Compound & Case & Functional & Remark & In 3d5/2 binding energy (referenced to the vacuum level of the adsorbate-free surface, calibrated to one measured line) [eV] \\
\hline
bare (111) slab of bixbyite-phase In$_{2}$O$_{3}$ & surface In atom (bonded to 5 O, and to F of the adsorbate; 1.2 Å below the adsorbate-free surface's top heavy atom; one of 4 alike) beside reacted MoF6 (split into F5MoO (with O from the slab, on In) and F (on In)), 0.56 nm⁻² coverage & PBEsol ΔSCF on r²SCAN+rVV10 geometries & its lab check passed, but had no case like this; its calibration, in a metal, may not carry over; other products may be lower & 449.49 \\